Computed values

MgCaBaAsP [Cmc2_1, no. 36], P monovacancy (VP), defect formation energy minimized over growth conditions | r²SCAN+rVV10 with HSE06 band edges (remark: further charges may be stable) | energy of formation for net charge +3 with the electron chemical potential at the VBM: 0.63 eV | energy of formation for net charge +2 with the electron chemical potential at the VBM: -0.19 eV | energy of formation for net charge +1 with the electron chemical potential at the VBM: 0.03 eV | energy of formation for net charge 0 with the electron chemical potential at the VBM: 1.32 eV